Computed values

A Zr atom (in C6H18N3Zr; bonded to 3 N, and to 2 O of the surface) of the adsorbed product of the step O-H* + Zr(NMe2)4 → O-Zr(NMe2)3* + HNMe2 on OH-terminated m-ZrO2(-111) (4.5 bridging OH nm⁻²) (coverage 0.75 per nm²) was studied in HSE06 ΔSCF on r2SCAN+rVV10 geometries (remark: its lab check passed, but had no case like this; its calibration, in a metal, may not carry over; the product may have lower forms; less sure for a transition metal in a compound), where its Zr 3d5/2 XPS binding energy referred to the vacuum level of the surface before adsorption and calibrated to a single measured peak equals 185.26 eV.